compound; space group; system; functional; mean NN distance [Å]; film thickness (nucleus to nucleus) [Å]; minimum interatomic distance [Å]
tetragonal Cu3 Ni1 Sc4(110) surface; P4/mmm; 4.5 Å thick; r2SCAN meta-GGA; 2.537; 2.401; 2.475
orthorhombic Hg5 Se3 Te2(010) surface; Imm2; 11.1 Å thick; r2SCAN meta-GGA; 2.676; 9.331; 2.616